Simulation summary

At the SCAN level, Ga$_{2}$BP$_{3}$ (P3m1) shows a volume of 17.2 Å³ per atom.

At the PBE+U level, Gd$_{2}$Ni$_{2}$Cd (P4/mbm) shows a volume of 20.6 Å³ per atom.